DFT results

At the transition-state theory on rev-vdW-DF2//r2SCAN+rVV10 level, the etch step (*O)SiF3 + HCl(g) → *OH + SiClF3(g) (HCl breaking the last Si-O back bond; once the site has reacted with 2 HF) on amorphous SiO2 with 4.1 F per nm² (at the Si that starts bonded to F at 1.56, F at 1.57, F at 1.57 and O at 1.60 Å, whose 1.60 Å bond breaks, 1.45 nm² cell) (remark: r2SCAN+rVV10 missed its lab check on barriers; one patch of a glass that a learned potential made; one site of one small amorphous model; the surface is metastable, as it has a lower form) shows a log10 reaction rate (s⁻¹ per free site, from gas, 1 Torr, 25 °C) of -16.9, a log10 reaction rate (s⁻¹ per free site, from gas, 1 Torr, 250 °C) of -8.9, a log10 reaction rate (s⁻¹ per free site, from gas, 1 Torr, 600 °C) of -4.5, a log10 of the rate constant in s⁻¹ for passage from the adsorbed state through the TS at 25 °C of -9.7 and a log10 of the rate constant in s⁻¹ for passage from the adsorbed state through the TS at 250 °C of -0.4.

At the transition-state theory on HSE06-D3(BJ)//r2SCAN+rVV10 level, the reaction SiH2Br2(g) → SiH2Br* + Br* (dissociative adsorption) at the two atoms of one dimer (bare Ge and bare Ge) on otherwise hydrogen-terminated Ge(001) 2x1 surface (surface cell area 2.56 nm²) (remark: r2SCAN+rVV10 missed its lab check on barriers; a barrierless path may exist) shows a base-10 logarithm of the per-site rate (s⁻¹, per free site) of barrier crossing from the gas at 1 Torr and 300 °C of 3.8, a base-10 logarithm of the per-site rate (s⁻¹, per free site) of barrier crossing from the gas at 1 Torr and 400 °C of 3.3, a base-10 logarithm of the per-site rate (s⁻¹, per free site) of barrier crossing from the gas at 1 Torr and 500 °C of 3.0, a common logarithm of the rate constant in s⁻¹ for the adsorbed reactant to cross the barrier at 300 °C of 10.4, a common logarithm of the rate constant in s⁻¹ for the adsorbed reactant to cross the barrier at 400 °C of 10.6 and a common logarithm of the rate constant in s⁻¹ for the adsorbed reactant to cross the barrier at 500 °C of 10.8.

According to transition-state theory on RPBE//r2SCAN+rVV10, the etch step (*Si)(*SiH)2Si(NH2) + H2O(g) → (*Si)(*SiH)Si(NH2)(OH) + *SiH2 (H2O breaking the Si-Si chain bond) on Si(110), with one H on each top Si atom (1.25 nm² cell) (remark: r2SCAN+rVV10 missed its lab check on barriers) has a log10 reaction rate (s⁻¹ per free site, from gas, 1 Torr, 25 °C) of -36.1, a log10 reaction rate (s⁻¹ per free site, from gas, 1 Torr, 250 °C) of -19.9 and a log10 reaction rate (s⁻¹ per free site, from gas, 1 Torr, 600 °C) of -11.1.

At the transition-state theory on r2SCAN+rVV10 level, the etch step (*N)SiCl3 + HF(g) → *NH + SiCl3F(g) (HF breaking the last Si-N back bond; once the site has reacted with 2 HCl) on β-Si3N4(0001) with 6.0 × 10¹⁴ Cl/cm² and 6.0 × 10¹⁴ NH/cm² (1.50 nm² supercell) (remark: this method missed its lab check on barriers; a higher saddle may lie on the way; includes the strain of a crowded layer) shows a log10 reaction rate (s⁻¹ per free site, from gas, 1 Torr, 25 °C) of -5.2, a log10 reaction rate (s⁻¹ per free site, from gas, 1 Torr, 250 °C) of -2.0, a log10 reaction rate (s⁻¹ per free site, from gas, 1 Torr, 600 °C) of -0.3, a log10 of the rate constant in s⁻¹ for passage from the adsorbed state through the TS at 25 °C of -0.1, a log10 of the rate constant in s⁻¹ for passage from the adsorbed state through the TS at 250 °C of 5.0 and a log10 of the rate constant in s⁻¹ for passage from the adsorbed state through the TS at 600 °C of 7.8.